Formula & Space group & Functional & Density [g cm⁻³] & Formation energy ΔE$_{cp}$ relative to the most competing phases [meV per atom] & Cohesive energy (E$_{coh}$) [eV per atom] \\
\hline
ScZr$_4$Ir$_2$Cu$_3$Sn$_5$ & C2, #5 & r2SCAN & 8.50 & -50 & 5.28 \\